DFT results

Within PBEsol on HSE06 geometries, a hydrogen–hydrogen defect pair (Hᵢ–Hᵢ) in α-quartz germanium(IV) oxide (charge +1, spin 1/2, about C1 symmetry, nucleus: Ge with 4 O at 1.73 to 1.74 Å, 3.3 Å from the atom with the most spin) (remark: this charge is never the stable one; the isotropic part lacks core polarization) is found to have an isotropic component of the germanium-73 hyperfine tensor of -38.9 MHz and a ⁷³Ge dipolar hyperfine constant T (A∥ = a_iso + 2T) of -1.11 MHz.
A hydrogen–carbon defect pair (Hᵢ–C(Ge)) in Ge (germanium) (at the measured lattice, charge 0, spin 1/2, about C3v symmetry, nucleus: Ge with 4 Ge at 2.44 to 2.45 Å, 7.74 Å from the atom with the most spin, mean of 3 alike) was studied in hybrid DFT (HSE06) (remark: the isotropic part lacks core polarization), where its isotropic component of the germanium-73 hyperfine tensor equals -3.80 MHz and its ⁷³Ge dipolar hyperfine constant T (A∥ = a_iso + 2T) equals -0.40 MHz.